Calculated properties

Crystal & System & Functional & Remark & Result \\
\hline
In2O3 (Ia-3) with B on 3.12% of the In sites (9.5×10²⁰ cm⁻³) & periodic array of neutral dopants, site beside 6 O, at the undoped r2SCAN lattice, site symmetry 1, no spin-orbit coupling & LAK on r2SCAN geometries & not checked against measurements; another form is close in energy, and other methods may prefer it & number of itinerant carriers in the host bands per dopant 0.00 \\
2H-phase MoTe$_{2}$ (P63/mmc) with 1% F-for-Te substitution (dopant concentration 2.6×10²⁰ cm⁻³) & bulk layered crystal, periodic array of neutral dopants, at the undoped r2SCAN+rVV10 lattice, site symmetry m, no spin-orbit coupling & TASK on r2SCAN+rVV10 geometries & not checked against measurements; another form is close in energy, and other methods may prefer it; one dopant per cell can't show mixed charge states & number of itinerant carriers in the host bands per dopant 0.00 \\
MgZnO$_{2}$ (Pmc21) with 12.5% of the Mg sites occupied by Sn (2.6×10²¹ cm⁻³) & ordered alloy, periodic array of neutral dopants, at the undoped r2SCAN lattice, no spin-orbit coupling & LAK on r2SCAN geometries & not checked against measurements; the host is distorted throughout the cell; one dopant per cell can't show mixed charge states & number of itinerant carriers in the host bands per dopant 0.00 \\
β-Ga$_{2}$O$_{3}$:Y (C2/m) with [Y] = 3.2×10²¹ cm⁻³ (8.33% of the Ga sites) & periodic array of neutral dopants, site beside 6 O, at the undoped r2SCAN lattice, no spin-orbit coupling & HSE06 on r2SCAN geometries & not checked against measurements & number of itinerant carriers in the host bands per dopant 0.00; calculated bandgap of the undoped material 4.151 eV; calculated occupied–unoccupied gap of the doped cell on the sampled k-grid 4.465 eV \\